Calculated properties

Compound & System & Functional & Remark & ¹⁷O quadrupolar coupling constant C_Q [MHz] & Electric-field-gradient (EFG) asymmetry η \\
\hline
low-density a-InGaZnO$_4$ (ρ = 4.75 g/cm³) & O atom (bonded to 3 Ga; 2.68 Å from the defect) at interstitial H (charge -1; as H on metal; nearest metals Ga at 1.6 Å, In at 2.3 Å, Zn at 2.7 Å, Ga at 3.0 Å and Ga at 3.0 Å) & r²SCAN & such values missed their lab check; a learned potential made the glass; usually not the lowest form at this charge; includes a lasting rearrangement of the glass & 3.01 & 0.74 \\